At the ωB97M-V/SMD//B3LYP-D4 with no outer waters level, aqueous [NbO(H2PO4)2(OH)(H2O)2] (distorted octahedral, singlet, ligand bound by 2 phosphoryl O, protonated at phosphoryl O ×4; ligand, in any protonation state: phosphate) shows a smallest Wiberg bond order of the Nb–O–P bonds to the ligand of 0.52, a maximum Wiberg bond index between Nb and ligand phosphoryl O of 0.63, a Nb–O(oxo) Wiberg bond order of 1.89, a WBI(Nb–OH) of 0.95, a smallest Wiberg bond order among the Nb–OH2 bonds of 0.17 and a greatest Nb–Ow Wiberg index among the water ligands of 0.33.